DFT results

formula	system	theory	cation energy change on optimisation from the neutral molecule's geometry [eV]	anion relaxation energy (E_relaxed − E_neutral geometry) [eV]
gaseous (CF3)2CO	name: hexafluoroacetone	ωB97M-V//ωB97X-D3(BJ)	-0.60	-0.79